DFT results

- V₂FeGa(110) surface [Ama2], 9.3 Å film: HSE06 hybrid DFT (remark: doubtful: it includes the strain energy of another functional's geometry) E_surf 2.61 J m⁻²